Computed values

| crystal | symmetry | case | theory | result | expt. |
|---|---|---|---|---|---|
| Ag2CuTi | P3m1, No. 156 | - | PET-OMat-S (machine-learned potential) | Hill-averaged shear modulus G_H 23.92 GPa; Young's modulus (Voigt–Reuss–Hill average) 66.43 GPa; elastic modulus C11 130.5 GPa; elastic modulus C12 97.20 GPa; elastic modulus C13 68.01 GPa; elastic modulus C33 169.0 GPa | - |
| InGaO2 | R-3m, No. 166 | - | PET-OMAD-S (machine-learned potential) | Hill-averaged shear modulus G_H 77.04 GPa; Young's modulus (Voigt–Reuss–Hill average) 193.4 GPa; elastic modulus C11 236.6 GPa; elastic modulus C12 86.45 GPa; elastic modulus C13 47.61 GPa; elastic modulus C33 356.4 GPa | - |
| Fe2ZrSi2 | I4/mmm, No. 139 | - | PET-OMAD-S (machine-learned potential) | Hill-averaged shear modulus G_H 83.11 GPa; Young's modulus (Voigt–Reuss–Hill average) 216.4 GPa; elastic modulus C11 272.6 GPa; elastic modulus C12 116.8 GPa; elastic modulus C13 146.3 GPa; elastic modulus C33 277.0 GPa | - |
| Mg4SiGe | P4/mmm | - | DFT-PBEsol | Hill-averaged shear modulus G_H 43.33 GPa; Young's modulus (Voigt–Reuss–Hill average) 102.7 GPa; maximum zone-centre phonon frequency ω_max of the modelled cell 326.5 cm^-1; ΔE_mix vs. Fm-3m Mg2Si and Fm-3m Mg2Ge 0.087 meV/atom; polycrystalline Poisson's ratio ν (Hill average) 0.185; longitudinal acoustic velocity (polycrystalline average) 6.598 km s⁻¹ | - |
| YLuNi2Sb2 | P-4m2, No. 115 | - | DFT-PBEsol | Hill-averaged shear modulus G_H 64.73 GPa; Young's modulus (Voigt–Reuss–Hill average) 161.0 GPa; maximum zone-centre phonon frequency ω_max of the modelled cell 217.2 cm^-1; ΔE_mix vs. F-43m LuNiSb and F-43m YNiSb 2.166 meV/atom; polycrystalline Poisson's ratio ν (Hill average) 0.244; longitudinal acoustic velocity (polycrystalline average) 4.716 km s⁻¹ | - |
| Na2PtH4 | I4/mmm | +1% biaxial strain in the (001) plane | DFT-PBEsol | Hill-averaged shear modulus G_H 12.95 GPa; Young's modulus (Voigt–Reuss–Hill average) 32.85 GPa; elastic modulus C11 49.32 GPa; elastic modulus C12 9.28 GPa; elastic modulus C13 12.14 GPa | - |
| rock-salt magnesium sulfide | Fm-3m, No. 225 | - | PET-OMAD-S (machine-learned potential) | Hill-averaged shear modulus G_H 54.17 GPa; Young's modulus (Voigt–Reuss–Hill average) 129.7 GPa; elastic modulus C11 144.8 GPa; elastic modulus C12 34.61 GPa; elastic modulus C44 53.58 GPa; polycrystalline Poisson's ratio ν (Hill average) 0.197 | - |
| hexagonal diamond silicon | - | +1% axial strain in the [11-20] direction | DFT-PBEsol | Hill-averaged shear modulus G_H 60.45 GPa; Young's modulus (Voigt–Reuss–Hill average) 148.7 GPa; energy relative to the unstrained structure 1.018 meV/atom; uniaxial stress (tension positive) 1.630 GPa; polycrystalline Poisson's ratio ν (Hill average) 0.230; longitudinal acoustic velocity (polycrystalline average) 8.623 km s⁻¹ | Si (phase not stated): Young's modulus 164 GPa (polycrystal, indentation modulus, as-grown fluidized-bed granules, nanoindentation); unstrained Si (Fd-3m): shear modulus 64.1 GPa, Poisson's ratio 0.27 (single crystal, in (100) plane), longitudinal speed of sound 8.99 km/s (single crystal) |